{"formula": "the reaction SiH2I2* → SiH2I* + I* on Si-terminated CoSi2(111) precovered with 3.6 CO per nm²", "case": "1.12 nm² cell", "xc": "RPBE//rev-vdW-DF2", "remark": "not checked against measurements", "reaction energy relative to isolated adsorbed species, without coadsorbate interactions [eV]": -0.26}
{"formula": "Co at the coherent interface of Cu(111) with two sheets of h-BN", "case": "most stable interstitial site, one solute atom per 0.66 nm², matched at 1:1 surface cells, rotated by 0°, BN strained by 0.7% and 0.7%", "xc": "r²SCAN+rVV10", "remark": "not checked against measurements; an idealized interface, with no sites tried inside the BN", "ΔE_seg (bulk Cu substitutional reference, negative = exothermic segregation) [eV]": 1.01}